Calculated properties

According to PBE, CSi3 [#156] has a lowest ω_opt(Γ) (< 0 if imaginary) of 136.0 cm^-1.
At the PET-OMat-S (machine-learned potential) level, InNbCS [#160] shows a lowest ω_opt(Γ) (< 0 if imaginary) of 55.33 cm^-1.
According to PBEsol, orthorhombic NiSi [#62] (15 GPa) has a lowest ω_opt(Γ) (< 0 if imaginary) of 174.8 cm^-1.
According to PET-OMat-S (machine-learned potential), TiGa3 [#221] has a lowest ω_opt(Γ) (< 0 if imaginary) of 134.5 cm^-1.
At the PET-OMat-S+D3(BJ) (machine-learned potential) level, Ga2AlPAs2 [#44] shows a lowest ω_opt(Γ) (< 0 if imaginary) of 71.98 cm^-1.
At the EAM (force field) level, Fe2Pt3Pd3 [#115] shows a lowest ω_opt(Γ) (< 0 if imaginary) of 88.25 cm^-1.
At the PBEsol level, ordered In0.25Ga0.75Sb [#38] shows a lowest ω_opt(Γ) (< 0 if imaginary) of 30.33 cm^-1.
According to PBEsol, ordered Hg0.5Zn0.5Se [#156] (-2% uniaxial deformation along [0001]) has a lowest ω_opt(Γ) (< 0 if imaginary) of 23.98 cm^-1.
At the PET-OMat-S (machine-learned potential) level, SrAs2O6 [#162] shows a lowest ω_opt(Γ) (< 0 if imaginary) of 115.3 cm^-1.
At the PBEsol level, a sheet of In3GaSe3S (-1.5% biaxial strain in its plane) shows a lowest ω_opt(Γ) (< 0 if imaginary) of 41.41 cm^-1.
According to GFN1-xTB (tight binding), a sheet of C (+2% uniaxial strain in its plane, at right angles to a shortest lattice vector, other dimensions held) has a lowest ω_opt(Γ) (< 0 if imaginary) of 778.1 cm^-1.
At the PBE+D3(BJ) level, Pb4C3Ge [#115] shows a lowest ω_opt(Γ) (< 0 if imaginary) of 28.70 cm^-1.